* Ta2InC in #194: rev-vdW-DF2 DOS within ~0.2 eV of EF 0.404 states/eV per atom
* B4N3As in #156: hybrid DFT (HSE06) DOS within ~0.2 eV of EF 0.135 states/eV per atom
* CrRh in #51: WC DOS within ~0.2 eV of EF 0.998 states/eV per atom, mean carrier speed at the Fermi energy 3.523 10⁵ m/s
* HfV2S3Se3 in #156: r2SCAN+rVV10 DOS within ~0.2 eV of EF 0.387 states/eV per atom, spin polarization near EF 81.49 %, max. atomic spin moment ms 1.348 μ_B
* NiAu2 in I4/mmm: DFT (r2SCAN) (remark: doubtful: the average over energy may be far from the value at the Fermi level itself, and can even change the other way) DOS within ~0.2 eV of EF 0.839 states/eV per atom, mean carrier speed at the Fermi energy 3.574 10⁵ m/s
* SrAg2Zn2 in #139: LDA (VWN) DOS within ~0.2 eV of EF 0.461 states/eV per atom
* Pd3Ge in #221: DFT (r2SCAN) DOS within ~0.2 eV of EF 0.292 states/eV per atom, mean carrier speed at the Fermi energy 2.289 10⁵ m/s
* RhSn2 in #140, +2% biaxial strain parallel to (001), zero out-of-plane strain: DFT (r2SCAN) DOS within ~0.2 eV of EF 0.390 states/eV per atom, energy difference ΔE with respect to the unstrained lattice 13.55 meV atom⁻¹, average in-plane stress (σxx + σyy)/2 (tensile > 0) 5.273 GPa
* η-AuSn4 in #68, ε_[100] = +1.5%, uniaxial: DFT-LDA DOS within ~0.2 eV of EF 0.468 states/eV per atom
* Ti2ZnN MAX phase: WC DOS within ~0.2 eV of EF 0.550 states/eV per atom
* TaMoAs2 in Imm2, -2% biaxial strain in the (100) plane: SCAN+rVV10 DOS within ~0.2 eV of EF 0.332 states/eV per atom, mean carrier speed at the Fermi energy 5.151 10⁵ m/s, energy difference ΔE with respect to the unstrained lattice 13.65 meV atom⁻¹, average in-plane stress (σxx + σyy)/2 (tensile > 0) -6.592 GPa
* CaYRh2 in #225, at the lattice parameters of CaYPt2: DFT (r2SCAN) DOS within ~0.2 eV of EF 0.360 states/eV per atom, mean carrier speed at the Fermi energy 8.056 10⁵ m/s, Drude ħω_p (rms average over x, y and z) 5.570 eV, direction-averaged ρλ 13.48 10⁻¹⁶ Ω m²
* AlB2-type titanium diboride in #191, ε_[11-20] = -2.25%, uniaxial: DFT (r2SCAN) DOS within ~0.2 eV of EF 0.129 states/eV per atom, energy difference ΔE with respect to the unstrained lattice 9.169 meV atom⁻¹, uniaxial normal stress (compression negative) -15.53 GPa
* RuB2 (ruthenium diboride) in #59: DFT (PBEsol) DOS within ~0.2 eV of EF 0.216 states/eV per atom, Drude ħω_p (rms average over x, y and z) 3.589 eV, direction-averaged ρλ 19.14 10⁻¹⁶ Ω m²
* InCu2Bi in #59: hybrid DFT (HSE06) DOS within ~0.2 eV of EF 0.320 states/eV per atom
* Ti2CSb in #194: DFT (PBEsol) DOS within ~0.2 eV of EF 0.677 states/eV per atom